Simulation summary

r²SCAN+rVV10 gives the reaction Mo(CO)6 → Mo(CO)5* + CO* at a full inhibitor layer of iodoethane (bound by EtI → C2H5* + I*; 1.7 per nm²) on TiN(100) (clean surface) (in-plane cell area 1.78 nm²) (remark: the inhibitors move aside, over an unknown barrier) a Mo–C distance of the forming or breaking bond in the activated complex of 2.49 Å, a Mo–Ti distance of the forming or breaking bond in the activated complex of 3.43 Å and a C–Ti distance of the forming or breaking bond in the activated complex of 2.45 Å.